Computed values

RPBE on rescaled r2SCAN geometries predicts that the Ti_Mo-B_i pair in Mo (Im3̄m, No. 229) (108-site supercell, 2.23 Å apart, sharing 2 host neighbours, B beside 5 Mo) (remark: not checked against measurements; the interaction reaches far, so further shells and periodic images may matter) has a pair binding energy (positive when binding is favorable) of 0.017 eV.